Calculated properties

r2SCAN+rVV10 gives the band of the skeletal bend at Mo bonded to five C and O (mixed with the skeletal bend at O bonded to C and Hf; skeletal bend at C bonded to Mo and O; the 3rd highest in wavenumber of 3 such; one mode per cell) at the reacting site after the step Mo(CO)6 → Mo(CO)5* + CO on hydroxylated m-HfO₂(-111) surface (OH coverage: 2.3 nm⁻² terminal, 2.3 nm⁻² bridging) (1.3 nm² per periodic cell) (remark: not checked against measurements; the product may have lower forms) an IIR per cell (E ⊥ surface) of 6.4 km/mol.
rev-vdW-DF2 predicts that the band of the symmetric stretch of H bonded to two Si (one mode per cell) at the reacting site after the step Si2H6(g) → Si2H5* + H* (at the two atoms of one dimer (bare Si and bare Ge)) on pristine Si(001)(2×1) (2.4 nm² per periodic cell) (remark: not checked against measurements; the product may have lower forms) has an IIR per cell (E ⊥ surface) of 12 km/mol.